Computed values

* IrCp(CO)2/N2H4 thermal ALD process for Ir on Ir(211), doses: 10 Pa for 2 s then 100 Pa for 10 s, with 5 s purges: a mean-field microkinetic model on r2SCAN+rVV10//rev-vdW-DF2 (worse than guessing on published processes) (remark: this model missed its lab check; every site acts as a step edge in the model; the precursor already loosens a ligand as it lands; the model has no sink for the precursor's carbon, so any that stays limits growth; no growth of Ir, with solid C favoured; that may be false, as this functional puts deposition too far uphill) net Ir growth per cycle (100 °C) 0.035 atoms/nm²